Simulation summary

IrAl (space group Pm-3m), S_{i} center, S absorbed from S2 gas into its preferred site, coordinated to 2 Al and 3 Ir
functional: r2SCAN
remark: not checked against measurements; the real crystal is probably full of vacancies, unlike this ideal one; the small cell strains the interstitial, raising its energy
heat of solution without zero-point correction: 6.29 eV
solution energy E_sol including zero-point energy: 6.35 eV

pristine copper (111) surface, one impact of a neutral 25 eV Ar atom, normal incidence, aimed 0.1 Å from the center of the widest gap in the top layer, impact parameters 1.36 and 1.47 Å to two top-layer Cu atoms, slab temperature 0 K, depth measured from the topmost host atom (negative above it)
functional: r2SCAN molecular dynamics
remark: one trajectory, not a mean
E_kin of the slab at 36.6 fs: 8.55 eV
E_kin of the slab at 78.4 fs: 13.10 eV
E_kin of the slab at 106.8 fs: 8.65 eV
E_kin of the slab at 129.2 fs: 5.52 eV
E_kin of the slab at 149.5 fs: 6.08 eV
E_kin of the slab at 169.3 fs: 6.59 eV

a-InZnO (In:Zn = 1:3), O atom (bonded to 1 In and 4 Zn; 3.93 Å from the defect) at an O vacancy (charge 0; the missing O was bonded to 1 In and 3 Zn; nearest metals Zn at 1.8 Å, Zn at 1.8 Å, Zn at 1.8 Å, In at 2.2 Å and Zn at 3.1 Å)
functional: r2SCAN
remark: such values missed their lab check; a learned potential made the glass; includes a lasting rearrangement of the glass
NQCC C_Q for ¹⁷O: 1.74 MHz
EFG asymmetry parameter η: 0.87

pair of neutral Ta and Re atoms in vacuum, positive sign corresponds to δ+ on Re, lowest electronic state obtained
functional: scalar-relativistic r2SCAN
electric dipole moment μ(r = 1.6 Å): -0.91 D
electric dipole moment μ(r = 1.8 Å): -1.11 D
electric dipole moment μ(r = 2 Å): -1.38 D

theta-TaN (space group P-6m2), Y on Ta's site
functional: RPBE
remark: not checked against measurements
lowest eigenvalue of the elastic dipole tensor (positive for lattice expansion): 10.1 eV
second-largest principal component of the elastic dipole tensor (positive if the defect expands the lattice): 13.8 eV
largest eigenvalue of the defect force-dipole tensor (positive when the defect expands the lattice): 13.8 eV

H adsorbed on clean Ge(100)-p(2×2) with tilted dimers, 12.5 atoms/nm², 1.28 nm² slab cell
functional: rev-vdW-DF2//r2SCAN+rVV10
remark: a rebuilt layer, which a real surface needn't reach; r2SCAN+rVV10 missed its lab check on level shifts
change in the vacuum level from the unmodified surface, with potentials aligned deep in the slab: -0.08 eV

the gas-phase silylation Al(CH3CH(CH3)O)(CH3)2 + SiH4 → Al(SiH3)(CH3)2 + CH3CH(CH3)OH
functional: PBE0-D3(BJ)//ωB97X-D3(BJ)
remark: not checked against measurements; the saddle lies below the separated products
enthalpy of the singlet transition state relative to the separated reactants at 298 K: 96.3 kJ/mol

interstitial O in amorphous InGaZnO4 of low density (4.75 g/cm³), at a site where it rests at charge 0 as a peroxide ion, with O bonded to Ga at 1.90 Å, In at 2.28 Å, and O bonded to Zn at 2.15 Å, In at 2.25 Å, In at 2.26 Å
functional: HISS
remark: a learned potential made the glass; not checked against measurements, and a related check on crystals missed; a single hole may be bound too weakly; one site in one model; includes a lasting rearrangement of the glass
effective U parameter (correlation energy): -0.87 eV

monoclinic ZrO2 (space group P21/c), F on O's site next to interstitial H, charge 0, at a 3-fold site of O, C1 symmetry
functional: RPBE at r2SCAN's lattice
mean bond length d_H–Zr from the defect H to its 2 nearest Zr atoms (72-atom host supercell, 1×1×1 k-mesh): 2.043 angstrom
d(F–H) at the defect (72-atom host supercell, 1 k-point): 2.157 angstrom

Al(acac) adsorbed on Al-terminated θ-CuAl2(001) precovered with 10.9 O per nm², 1.46 nm² cell, acac: acetylacetonate
functional: optB88-vdW//rev-vdW-DF2
remark: the same calculation in rev-vdW-DF2 missed its lab check on clean surfaces; the surface itself rearranges; the layer rearranges into a lower form than its reference; may include a further rebuilding of the surface
reaction energy to form it from solid aluminum and gaseous CH4, H2O and H2: 2.01 eV
coverage-induced change in adsorption energy from the clean surface (positive if weaker): -0.52 eV

Si dangling bond (backed by two Si and one O) with As in place of the Si near the interface of HfO2/SiO2 on Si(001), d = 0.6 Å into Si, interface 1: upper Si(001)/SiO2
functional: HISS
remark: one site in one model; not checked against measurements
passivation reaction energy (negative if exothermic) exchanging atoms with grey As and Si (Fermi level at mid-gap of Si): -0.06 eV

amorphous SiO2 functionalized with Si-CH3 at 4.1 groups per nm², etch step (*O)2Si(CH3)2 + HF(g) + H2O(g) → (*O)SiF(CH3)2 + *OH + H2O(g) (HF breaking the Si-O back bond, with H2O as the proton's relay), 1.45 nm² slab cell, reaction at the Si with starting bonds of 1.64 and 1.65 Å to O and 1.84 and 1.85 Å to C, of which the 1.65 Å one is cleaved
functional: HSE06-D3(BJ)//r2SCAN+rVV10 with a CCSD(T) cluster correction
remark: not checked against measurements; may include the release of crowding strain; one patch of a glass that a learned potential made; one site of one small amorphous model
ΔE (separated reactants → separated products): -0.60 eV
reaction energy before product desorption (relative to isolated reactants): -0.76 eV

V_O defect in the interface region of a-HfO2 on a-InGaZnO4, interface 1, depth 0.7 Å into a-InGaZnO4, CN(Hf) = 1, CN(In) = 1, CN(Zn) = 1
functional: TASK
remark: one site in one model; shallow levels aren't counted; a nearby site is lower; a lower state of another sort isn't counted; a lower structure may be missing
stable charge state at the a-InGaZnO4 VBM: 2 e
most stable charge state when EF lies at the CBM of a-InGaZnO4: 0.00 e

ML GeS (structure type: SnS), unpolarized state clamped to the polar lattice, -1% equibiaxial strain
functional: HSE06 on r2SCAN+rVV10 geometries
remark: not checked against measurements
energy referenced to the polar state: 779.78 meV per 4-atom cell

amorphous In-Ga-Zn oxide (In:Ga:Zn = 1:3:2), Zn atom (bonded to 4 O; 3.36 Å from the defect) at an O vacancy holding one H (charge -1; as H on metal; the missing O was bonded to 1 In and 2 Ga; nearest metals Ga at 1.5 Å, Ga at 1.7 Å, In at 2.7 Å, Zn at 3.1 Å and In at 3.5 Å)
functional: r2SCAN
remark: not checked against measurements; a learned potential made the glass; metals trap two of the electrons, and in HSE06 such forms are almost never as stable as charge +1; without the cell's charged background, about 0.2 eV higher per unit of positive charge; with the core hole its sign may differ
initial-state Zn 1s core-level shift (CLS) from the mean Zn binding energy in the defect-free film: 0.42 eV
Zn 1s BE shift (initial state only, same atom, defective minus pristine): -0.09 eV

gas-phase ion-pair formation e⁻ + Hf(CH2tBu)Cl3 → Hf(CH2tBu)Cl2⁺ (rearranged) + Cl⁻ + e⁻
functional: r2SCAN-D4//ωB97X-D3(BJ)
remark: not checked against measurements
thermochemical threshold at 0 K: 7.91 eV

reaction W(Cp)* + O* → W* + cyclo[CH(O)CHCHCHCH]* on W(110)
functional: RPBE//rev-vdW-DF2
remark: the saddle is only one stage's, and another may be higher; the barrier may be too low, as DFT didn't follow the whole path; DFT didn't follow the whole path
transition-state energy relative to the separately adsorbed reactants: 3.00 eV

gas-phase dissociation MoO2(acac) → MoO(acac) + O, acac: acetylacetonato
functional: r2SCAN-D4//ωB97X-D3(BJ)
remark: not checked against measurements; a ground state's spin is unsure
bond dissociation energy at 0 K: 6.69 eV

dissociative ionization of gaseous TiOI into TiO + I⁺ + 2 e⁻ by electron impact
functional: CCSD(T)//ωB97X-D3(BJ)
remark: not checked against measurements; some of this molecule's thresholds have a large triples correction; includes a large, rough spin-orbit shift
thermochemical threshold at 0 K: 13.53 eV

gaseous SiH3(hmds), name: (bis(trimethylsilyl)amino)silane
functional: ωB97M-V without VV10//ωB97X-D3(BJ)
remark: not checked against measurements
average static electronic dipole polarizability: 23.0 Å^3

aqueous Ge-H bond hydrolysis in Ge(GeH3)(OH)2-H (a Ge model cluster), 3 additional explicit water molecules, pure water, associative mechanism
functional: PBE0-D3(BJ)/SMD//B3LYP-D4
remark: this method missed its lab check; in ωB97M-V/SMD it lies below a neighboring minimum, so is no barrier from that side
first transition-state Gibbs energy referenced to infinitely separated reactants (germanium–oxygen bond formation and 2 hydrogen transfers, 25 °C): 84.5 kJ/mol

Si0.5Ge0.5(100)-(2×1), with one H on each dimer atom, etch step (*Ge)2(*SiH)Ge(OH) + H2O(g) + H2O(g) → (*Ge)2Ge(OH)2 + *SiH2 + H2O(g) (H2O breaking the Ge-Si dimer bond, with a second H2O as the proton's relay), 1.22 nm² cell
functional: rev-vdW-DF2//r2SCAN+rVV10
remark: not checked against measurements; one random arrangement of the alloy
total co-adsorption energy of the two molecules in the initial state, negative for binding: -0.82 eV
ΔE_rxn (separated reactants → separated products): -0.30 eV
ΔE from separated reactants to adsorbed products, prior to desorption: -0.51 eV
desorption energy of the gaseous reaction product: 0.22 eV

the gas-phase reaction TePhCl → TeCl + Ph
functional: a collision-limit estimate on PBE0-D3(BJ)
remark: not checked against measurements; spin-orbit coupling is treated only roughly
log10 k∞ (s⁻¹), upper bound, 200 °C: -10.5
log10 k∞ (s⁻¹), upper bound, 300 °C: -5.5
log10 k∞ (s⁻¹), upper bound, 400 °C: -2.0

diamond cubic Si (space group Fd-3m), interstitial Mo
functional: DD-RSH-CAM
remark: a lower state may be missing; this method missed its lab check
q_max (stable charge states): 1 e
lowest stable charge state: 0.00 e

a-InGaO (In:Ga = 1:1), O atom (bonded to 4 In at 2.17 to 2.31 Å), undefected host, quenched structure no. 4
functional: r2SCAN
remark: such values missed their lab check; a learned potential made the glass
NQCC C_Q for ¹⁷O: -1.72 MHz
EFG asymmetry parameter η: 0.80

amorphous SiO2 with one OH group to six Si (modelled as Si36O75H6), one Ar atom, at one cell's lowest site, centred 3.01 Å from the nearest atom of the undisturbed glass, closest contact Ar to O 3.11 Å
functional: r2SCAN+rVV10
remark: not checked against measurements; the glass is a bond-switching model
E_sol (vs. free gas, < 0 if bound): -0.25 eV
ZPE correction to the solution energy: 0.01 eV

hydroxylated α-Al2O3(0001) surface with 15.3 bridging OH groups per nm², band of the symmetric Al-O stretch of O bonded to two Al and Hf (mixed with the Hf-O stretch of O bonded to two Al and Hf; skeletal bend at Al bonded to six O; one mode per cell) at the reacting site after the step O-H* + Hf(OMe)4 → O-Hf(OMe)3* + MeOH, 1.4 nm² per periodic cell
functional: PBEsol
remark: the product may have lower forms
bond length averaged over the stretching bonds: 1.805 angstrom

gaseous ScH(NHMe)2⁻, doublet, anion of: hydridobis(methylamido)scandium
functional: ωB97X-D3(BJ)
Hirshfeld partial charge on scandium: 0.00 e
Hirshfeld charge of the monatomic H ligand on the Sc center: -0.29 e
Hirshfeld charge on each methylamido ligand: -0.36 e
Hirshfeld spin density on Sc: 0.93
Hirshfeld atomic spin population of the lone hydrogen atom on the central scandium: 0.01
Hirshfeld spin population on each methylamido ligand: 0.04

Co(Me-amd) adsorbed on Co(0001), Me-amd: N,N'-dimethylacetamidinate
functional: r2SCAN+rVV10//rev-vdW-DF2
remark: the same calculation in rev-vdW-DF2 missed its lab check
reaction energy to form it from solid cobalt and gaseous CH4, NH3 and H2: 4.51 eV

Ti2N (space group P42/mnm), Pt_{Ti} center
functional: RPBE on r2SCAN geometries
remark: not checked against measurements
defect formation energy of dissolved Pt, chemical potentials fixed by bulk Pt and bulk Ti: 2.63 eV

the reaction Ti(NH2)Br* + H* → Ti(NH2)* + HBr* on N/Ti-terminated TiN(100)
functional: rev-vdW-DF2
remark: freeing the products takes more than this barrier; a reactant or product has no intact minimum
Ti-Br separation at the saddle point for the dissociating bond: 3.65 angstrom
Br-H bond length in the transition state (forming bond): 1.48 angstrom
abs(ν_imag) at the TS, rigid slab: 38 cm^-1
q_Bader(ads) at the TS: 0.15 e
ZPE correction to Ea,fwd: -0.02 eV

β-Si3N4(0001) surface with 6.0 OH groups and 6.0 NH groups per nm², etch step (*N)2SiF2 + HF(g) + NH3(g) → (*N)SiF3 + *NH + NH3(g) (HF breaking the Si-N back bond, with NH3 as the proton's relay; once the site has reacted with 1 HF; the site also has a dative bond to *NH2), A_cell = 1.50 nm²
functional: rev-vdW-DF2//r2SCAN+rVV10
remark: not checked against measurements; a better way to the gas may need less; the surface is metastable, as it has a lower form
energy required to desorb the volatile reaction product: 0.63 eV